formula, symmetry, case, functional, remark, result
MgInAlO4, R3m, +1.2% uniaxial strain along [0001], GGA-PBEsol, -, directional harmonic mean hole mass ⟨1/mh*⟩⁻¹ 2.496 mₑ; strain energy 0.926 meV atom⁻¹; uniaxial tensile stress (negative in compression) 2.362 GPa
Sn3S2Se4, "C2/m, monoclinic", -, PBE+D3(BJ), doubtful, directional harmonic mean hole mass ⟨1/mh*⟩⁻¹ 0.689 mₑ
PbMgS2, R-3m, -, AM05, -, directional harmonic mean hole mass ⟨1/mh*⟩⁻¹ 0.330 mₑ
KLuSn2O6, Amm2, -, GGA-PBE, -, directional harmonic mean hole mass ⟨1/mh*⟩⁻¹ 1.642 mₑ